First-principles data

When Y2Cu2In [No. 127] is calculated with DFT (r2SCAN), the formation energy per atom is -0.4 eV per atom. When Li2BaMnV2O8 [No. 147] is calculated with r2SCAN+U, the formation energy per atom is -2.6 eV per atom.